DFT results

Cr segregated to the (213̄1) twin boundary of hcp Ru, A = 0.93 nm² per solute by RPBE (remark: the same calculation in r2SCAN missed its lab check) -> segregation energy at the preferred site with respect to the substitutional position in bulk Ru (negative = exothermic) -0.35 eV